First-principles data

Crystal, System, Theory, Remark, "log10 k (Eyring, per bond, k in s⁻¹, 80 °C, 1 M etchant)"
the aqueous oxidation of the Ge-H bond of Ge(GeH3)2(OH)-H (a cluster model of germanium) by H2O2, "3 further explicit waters, etchant at 1 mol/L, one-step oxidation", ωB97M-V/C-PCM//B3LYP-D4, "this method missed its lab check; the change with temperature is unreliable; B3LYP-D4 and ωB97M-V disagree, so the saddle may be misplaced; probably too high, as this functional overestimates saddles with a long O-O bond; ωB97M-V's barriers for Ge and SiGe are far above those from measured etch rates", -12.0